Calculated properties

| Crystal | Case | Method | Remark | Quadrupole coupling C_Q of ¹⁷O [MHz] | Field-gradient asymmetry η |
|---|---|---|---|---|---|
| amorphous indium gallium oxide with an atomic In:Ga ratio of 2:1 | O atom (bonded to 2 In and 1 Ga at 1.80 to 2.17 Å), melt-quench model no. 7, without defects | r²SCAN | such values missed their lab check; a learned potential made the glass | 5.48 | 0.14 |